HSE06 on r2SCAN+rVV10 geometries gives a free-standing (001) film of 4 cation layers cut from tetragonal (P42/nmc) ZrO2 (indexed on a 3.6 × 3.6 × 5.2 Å cell, bare) (remark: this method missed its lab check; the k-mesh can miss a band edge) a depth of the bulk valence band maximum below the average of the two surface vacuum levels of 8.73 eV.

one-shot HSE06 on r2SCAN+rVV10 orbitals and geometries predicts that an m-Hf0.5Zr0.5O2 (100) slab in vacuum (P21/c, 6 cation layers) (alternating planes of hafnium and zirconium, uptake of 1 H2O per 27 Å² cell on each face) (remark: this method missed its lab check; sensitive to the arrangement of H; the k-mesh can miss a band edge) has a depth of the bulk valence band maximum below the average of the two surface vacuum levels of 7.64 eV.

one-shot HSE06 on r2SCAN+rVV10 orbitals and geometries gives polar o-HfO2 (101) (bulk Pmn2_1, free-standing slab, 5 cation layers) (surfaces labeled by the direction of P in the as-cut film, nothing adsorbed, axes of the 3.4 × 5.1 × 3.8 Å cell) (remark: not checked against measurements; the film left that phase as it relaxed, and what it became depends on the search; the k-mesh can miss a band edge) an ionization potential (IP) on the positive-polarization side of 8.25 eV, an IP on the negative side of the polarization of 8.28 eV, an EA (positive polar face) of 2.81 eV, an electron affinity χ of the negatively poled surface of 2.85 eV and a calculated VBM–CBM gap (counting any surface states) of 5.43 eV.